## bare W(110), reaction HfCl4 → HfCl3* + Cl* at a full inhibitor layer of C6H6 (bound by C6H6 → C6H5* + ½ H2; 2.7 per nm²), 1.48 nm² cell, gas at 10 Pa
transition-state theory on rev-vdW-DF2//r2SCAN+rVV10 results
remark: not checked against measurements; from a constrained structure, not a true saddle; the product can fall back, so it assumes a further step that takes 1 s; the top may be a constrained point on the way into the layer; with estimated vibrations
log10 of the net turnover frequency in s⁻¹ at 150 °C, neglecting competing reactions: -10.4
log10 of the net turnover frequency in s⁻¹ at 250 °C, neglecting competing reactions: -11.1
log10 of the net turnover frequency in s⁻¹ at 350 °C, neglecting competing reactions: -11.5

## amorphous Si3N4 with 4.3 NH2 and 4.3 NH per nm², reaction N-H* + HfCl4 → N-HfCl3* + HCl at a full inhibitor layer of benzoic acid (bound by PhCOOH + NH2* → C7H5O2* + NH3; 4.3 per nm²), 1.16 nm² cell, gas at 10 Pa
transition-state theory on HSE06-D3(BJ)//r2SCAN+rVV10 results
remark: not checked against measurements; from a constrained structure, not a true saddle; its edge-sharing tetrahedra may be unusually reactive; one patch of a glass that a learned potential made; the final products' energy is unknown; the slab has a lower form; with estimated vibrations
log10 of the net turnover frequency in s⁻¹ at 150 °C, neglecting competing reactions: -34.7
log10 of the net turnover frequency in s⁻¹ at 250 °C, neglecting competing reactions: -28.4
log10 of the net turnover frequency in s⁻¹ at 350 °C, neglecting competing reactions: -24.1